Computed values

Q: What does HSE06 + SOC give for holes in the valence band of KSb2 (C2/m, monoclinic)?
A: The thermopower at 600 K for a doping level of 1e+18 cm⁻³ is 598 μV K⁻¹, the thermopower at 600 K for a doping level of 1e+19 cm⁻³ is 465 μV K⁻¹, the thermopower at 600 K for a doping level of 1e+20 cm⁻³ is 268 μV K⁻¹ and the thermopower at 600 K for a doping level of 1e+21 cm⁻³ is 77 μV K⁻¹.

Task: estimate the r²SCAN + SOC result for BaLaAuTe2S (Cmcm, orthorhombic) (remark: The undoped crystal's own electrons and holes change the coefficient by 10 μV/K or more up to 10¹⁸ per cm³ at 900 K, and the second set's often at heavier doping and lower temperature too. Those values hang on the gap, and on giving electrons and holes the same relaxation time. r2SCAN usually makes a gap too narrow).
Answer: thermoelectric power of the undoped crystal at 600 K with density-of-states scattering -93 μV K⁻¹ and thermoelectric power of the undoped crystal at 900 K with density-of-states scattering -128 μV K⁻¹

Q: What does r²SCAN give for Zn3Sn2O7 (Cmc21, orthorhombic)?
A: The nearest-neighbour bond length d(Zn–O) is 1.98 angstrom and the nearest-neighbour bond length d(Sn–O) is 2.03 angstrom.

Q: What does r²SCAN and HSE06 give for Ba2La4CuPtO10 (Cmmm, orthorhombic)?
A: The wavenumber ν̃ of the most intense IR line is 569 1/cm, the intensity of the strongest infrared line is 1796 km/mol, the ΣI_IR is 14856 km/mol and the highest polar LO phonon frequency is 683 1/cm.

Task: estimate the r²SCAN + SOC result for holes in wadsleyite (Mg2SiO4) (Imma).
Answer: thermopower at 300 K for a doping level of 1e+18 cm⁻³ 710 μV K⁻¹, thermopower at 300 K for a doping level of 1e+19 cm⁻³ 511 μV K⁻¹, thermopower at 300 K for a doping level of 1e+20 cm⁻³ 311 μV K⁻¹ and thermopower at 300 K for a doping level of 1e+21 cm⁻³ 95 μV K⁻¹

Task: estimate the r²SCAN result for SrAl2O(BO3)2 (R-3c, rhombohedral) (remark: without LO-TO splitting).
Answer: top zone-centre optical mode 1288 1/cm

Task: estimate the r²SCAN result for BaLa2O4 (Fd-3m, cubic) (T/K = 600).
Answer: phonon frequency below which 50% of the heat is carried 38 1/cm and phonon frequency below which 90% of the heat is carried 109 1/cm

Task: estimate the r²SCAN result for MoRu3 (P63/mmc).
Answer: mean coefficient of linear thermal expansion at 1000 K 7.6 10⁻⁶/K and mean coefficient of linear thermal expansion at 1300 K 7.7 10⁻⁶/K

Task: estimate the r²SCAN result for TmN (Fm-3m).
Answer: specific heat at constant volume at 298 K 0.226 kJ/(kg K)

Q: What does HSE06 + SOC give for holes in Rb2Pt3S4 (Fmmm)?
A: The thermopower at 600 K for a doping level of 1e+18 cm⁻³ is 624 μV K⁻¹, the thermopower at 600 K for a doping level of 1e+19 cm⁻³ is 426 μV K⁻¹, the thermopower at 600 K for a doping level of 1e+20 cm⁻³ is 240 μV K⁻¹ and the thermopower at 600 K for a doping level of 1e+21 cm⁻³ is 101 μV K⁻¹.

Task: estimate the HSE result for the Fe 2p3/2 level in calcite-type iron borate.
Answer: binding energy EB (E_VBM = 0) 707.49 eV

Q: What does r²SCAN give for SrZnPF (P4/nmm, tetragonal)?
A: The wavenumber ν̃ of the most intense IR line is 206 1/cm, the intensity of the strongest infrared line is 939 km/mol, the ΣI_IR is 1648 km/mol and the highest polar LO phonon frequency is 387 1/cm.

Task: estimate the r²SCAN and HSE06 result for BaLaCuO4 (I4mm, tetragonal).
Answer: high-frequency dielectric constant ε∞ 7.46, vibrational part of the static dielectric constant 17.6, optical index n 2.73, double refraction 0.135, sub-gap reflectivity R 0.215 and αe 16.0 Å³ per formula unit

Task: estimate the r²SCAN result for InAlMoO6 (P42nm, tetragonal) (T/K = 300).
Answer: phononic part of the thermal conductivity 7.7 W/m-K, lattice thermal conductivity without isotope scattering 7.8 W/m-K, κ_lat (grain size 100 nm) 5.4 W/m-K, thermal diffusivity due to phonons 2.8 mm²/s, constant-volume volumetric heat capacity ρc_v 2.77 MJ/(m³ K) and anharmonic phonon linewidth as a percentage of phonon frequency (weighted by heat capacity) 2.1

Task: estimate the r²SCAN and r²SCAN+rVV10 result for praseodymium bromide (PrBr3) (P63/m, hexagonal).
Answer: static k value 8.6

Task: estimate the r²SCAN + SOC result for Pb3SnTe4 (Pm-3m, cubic) (remark: The undoped crystal's own electrons and holes change the coefficient by 10 μV/K or more up to 10¹⁹ per cm³ at 300 K, up to 10²⁰ at 600 K and up to 10²⁰ at 900 K, and the second set's often at heavier doping and lower temperature too. Those values, of which some even have their sign reversed, hang on the overlap, and on giving electrons and holes the same relaxation time. r2SCAN can close a real gap. HSE06 gives these bands no gap).
Answer: intrinsic conductivity normalised by the relaxation time τ at 300 K 3.0 ×10¹⁸ per Ω m s, intrinsic conductivity normalised by the relaxation time τ at 600 K 4.7 ×10¹⁸ per Ω m s and intrinsic conductivity normalised by the relaxation time τ at 900 K 7.8 ×10¹⁸ per Ω m s